DFT results

CuTcO4 [P3121], (01-12) surface
functional: r2SCAN+U+rVV10
surface energy per unit area: 0.34 J/m^2

RbZnP [P6₃/mmc], (112̄1) slab
functional: r2SCAN meta-GGA
surface energy per unit area: 0.47 J/m^2

Cu₃AlSiSe₅ [Cc], (010) slab
functional: r2SCAN meta-GGA
surface energy per unit area: 0.25 J/m^2

HfS₂ [Ibam], (110) slab
functional: r2SCAN+rVV10
surface energy per unit area: 0.11 J/m^2

RaHfO3 [Pm-3m], (211) surface
functional: r2SCAN meta-GGA
surface energy per unit area: 1.39 J/m^2

Rb₄Li₄Cu₂Ga₂Se₅S₃ [C2], (100) slab
functional: r2SCAN meta-GGA
surface energy per unit area: 0.50 J/m^2

Li3CdAsSe [R-3m], (10-14) surface
functional: r2SCAN+rVV10
surface energy per unit area: 0.46 J/m^2

TiNb₁₅Co₁₆Ge₁₂Si₄ [R3m], (022̄1) slab, nonmagnetic calculation
functional: r2SCAN meta-GGA
surface energy per unit area: 2.65 J/m^2

Ba₄Al₆O₁₂Te [I4̄3m], (211) slab
functional: r2SCAN meta-GGA
surface energy per unit area: 1.23 J/m^2

Be₁₉SiS₁₉ [P3], (112̄0) slab
functional: r2SCAN meta-GGA
surface energy per unit area: 0.85 J/m^2

Mg₄InGa₇Te₁₆ [P4̄], (111) slab
functional: r2SCAN meta-GGA
surface energy per unit area: 0.37 J/m^2

RaNbO3 [P63/mmc], (10-10) surface
functional: r2SCAN+rVV10
surface energy per unit area: 1.45 J/m^2

La₂₃RuO₂₄(O₂)₁₂ [Pm], (021) slab
functional: r2SCAN meta-GGA
surface energy per unit area: 0.72 J/m^2

Er₃CoI₃ [P2₁/m], (101) slab, nonmagnetic calculation
functional: r2SCAN+rVV10
surface energy per unit area: 0.28 J/m^2

Ca3AsN [Pnma], (001) surface
functional: r2SCAN+rVV10
remark: may be polar
surface energy per unit area: 1.23 J/m^2

La₅Al₃Ti₃O₁₈ [P1̄], (2̄11) slab
functional: r2SCAN meta-GGA
surface energy per unit area: 1.32 J/m^2

Sc₅Os₄Ga [Cmmm], (100) slab
functional: r2SCAN meta-GGA
surface energy per unit area: 2.03 J/m^2

Nb₃CN₄ [P4₂/n], (120) slab
functional: r2SCAN meta-GGA
remark: perhaps lowered by a distortion
surface energy per unit area: 0.02 J/m^2

orthorhombic SrSnO₃ [Pnma], (012) slab
functional: r2SCAN meta-GGA
surface energy per unit area: 1.51 J/m^2

LiTaO₂ [P6₃/mmc], (0001) slab
functional: r2SCAN meta-GGA
remark: may be polar
surface energy per unit area: 2.17 J/m^2

La₆NiW₂O₁₃Cl₅ [P1̄], (101̄) slab
functional: r2SCAN+rVV10
surface energy per unit area: 0.93 J/m^2

PdW₂N₃ [P6̄m2], (0001) slab
functional: r2SCAN meta-GGA
surface energy per unit area: 2.14 J/m^2

K₃GdBr₆ [P2₁/c], (001) slab
functional: r2SCAN meta-GGA
surface energy per unit area: 0.19 J/m^2

MgSb2O6 [P42/mnm], (101) surface
functional: r2SCAN meta-GGA
surface energy per unit area: 1.60 J/m^2

Si5C5H2 [P3m1], (01-12) surface
functional: r2SCAN+rVV10
remark: may be polar
surface energy per unit area: 2.54 J/m^2

CaAg₂SnO₄ [C2/c], (221̄) slab
functional: r2SCAN+rVV10
surface energy per unit area: 0.97 J/m^2

MgNi₂₁In₆N₇ [R3̄], (213̄1) slab, nonmagnetic calculation
functional: r2SCAN meta-GGA
surface energy per unit area: 1.31 J/m^2

Sn₆As₄OS [Cm], (111̄) slab
functional: r2SCAN meta-GGA
surface energy per unit area: 0.32 J/m^2

MoSeS [P3m1], (11-20) surface
functional: r2SCAN+rVV10
surface energy per unit area: 1.95 J/m^2

Mg₂RhTiTaO₈ [C2], (110) slab
functional: r2SCAN meta-GGA
remark: may be polar
surface energy per unit area: 1.31 J/m^2

Ga₂S₃ [Imm2], (110) slab
functional: r2SCAN meta-GGA
surface energy per unit area: 0.45 J/m^2

BeSiB₂ [I4₁/amd], (103) slab
functional: r2SCAN meta-GGA
surface energy per unit area: 1.77 J/m^2